Computed values

formula; space group; system; functional; remark; result
Ga4AlPSb4; Imm2, No. 44; -; DD-RSH-CAM+SOC; -; "calculated width of the largest electronic gap close to EF 0.576 eV; calculated energy gap between occupied and unoccupied states 0.576 eV"
CdHg4Se4Te; I-4m2; -; PET-OMat-S (machine-learned potential); -; "single-crystal elastic constant C44 20.84 GPa; Poisson's ratio (Hill) 0.338; longitudinal sound velocity vl (polycrystalline) 2.877 km s⁻¹; vt (polycrystal) 1.422 km s⁻¹; elastic Debye temperature θD 150.0 K"
ZrVSnSe6; Cm, No. 8; -; r2SCAN; -; magnetization M 0.1 μB/atom
GeBiTe3; P-31m, No. 162; -; LDA; doubtful: it includes the strain energy of another functional's geometry; E_form -0.1 eV atom⁻¹
AgCu2Sn4; R-3m; (10-11) surface, 7.4 Å film; r2SCAN; -; surface energy γ 0.6 J/m^2
NbNiGe; I4/mmm; (001) surface, 6.4 Å film; HSEsol; doubtful; WF 3.9 eV
Tl2PtCl4Br2; I4/mmm, No. 139; Bi_Pt center, substitution level 1/4; PBEsol; -; energy of substitution -0.6 eV
PdPt5CoAl2; Fmm2, No. 42; -; r2SCAN; doubtful; "density of electronic states g(E) within roughly 0.4 eV on either side of the Fermi level 0.426 states/eV per atom; spin polarization near EF -18.80 %"
RhIrB2O6; R-3, No. 148; Pt_Ir center, substitution level 1/4; PBEsol; -; "total spin moment ms of the cell 1 μ_B; maximum spin magnetic moment on a single atom 0.414 μ_B"
Zr3Zn3N; Fd-3m, No. 227; Ta_Zr center, substitution level 1/12; AM05; -; density of electronic states g(E) within roughly 0.4 eV on either side of the Fermi level 0.651 states/eV per atom
Sc2S3; R-3; -; HSE06; -; "unit cell dimension a 6.421 Å; lattice constant c 18.29 Å"
NiPd3Al4Pb4; P-43m, No. 215; -; PET-OMat-S (machine-learned potential); -; "Hill shear modulus 16.17 GPa; Young's modulus (Voigt–Reuss–Hill average) 45.65 GPa; ω_max(Γ) of the simulation cell 209.1 cm⁻¹; energy of mixing ΔE_mix (reference states: NiAlPb and PdAlPb, both in space group F-43m) -1.055 meV per atom; Poisson's ratio (Hill) 0.412; longitudinal sound velocity vl (polycrystalline) 3.530 km s⁻¹"
Rb2MnSe2; Ibam; K substituting for Rb, 1 in 12; PBEsol; not the ground state; energy of substitution 0.0 eV
cesium tribromide (CsBr3); R-3m, No. 166; (11-20) facet, film 16.0 angstroms in thickness; v2-sregTM; -; calculated Eg 2.2 eV
fluorite-type cobalt disilicide; Fm-3m, No. 225; W_Si center, substitution level 1/16; LDA; -; density of electronic states g(E) within roughly 0.4 eV on either side of the Fermi level 0.357 states/eV per atom
(100) MgAg8In2 surface; C2/m, No. 12; film 7.2 angstroms in thickness; LDA; doubtful: it includes the strain energy of another functional's geometry; surface energy γ 1.1 J/m^2